First-principles data

crystal	symmetry	system	functional	remark	theoretical band gap [eV]
HfCo4Al8	I4/mmm	-	DFT (PBEsol)	-	0.0
ordered Sn0.125Ge0.875S	Cm, no. 8	at the lattice parameters of SnGe7Se8	DFT-LDA	-	1.3
PtPdSe4	P21/c, no. 14	-	DFT-LDA	doubtful: the gap is so narrow that the bands may be crossed or inverted	0.1
Pb2ZrTiO6	I4mm	-	WC	-	2.2